Calculated properties

r²SCAN ΔSCF on r²SCAN+rVV10 geometries run on clean TiN(100) slab, N atom (in C9H17N2Zr; bonded to 2 C and Zr, and to Ti of the surface; one of 2 alike) of the adsorbed product of the step ZrCp(NMe2)3 → Zr(C5H5)(NMe2)2* + NMe2*, coverage 0.86 per nm² (remark: not checked against measurements; the program warned about the relaxation's electronic state; the product may have lower forms) finished: core-level N 1s binding-energy shift (relative to N bonded to 2 C and Zr in gaseous ZrCp(NMe2)3, a mean over 3 such atoms, after adding the adsorbate-free surface's work function) = -1.07 eV, initial-state part of the N 1s shift (relative to N bonded to 2 C and Zr in gaseous ZrCp(NMe2)3, a mean over 3 such atoms, after adding the adsorbate-free surface's work function) = 0.85 eV, final-state (screening) part of the N 1s shift (relative to N bonded to 2 C and Zr in gaseous ZrCp(NMe2)3, a mean over 3 such atoms, after adding the adsorbate-free surface's work function) = -1.92 eV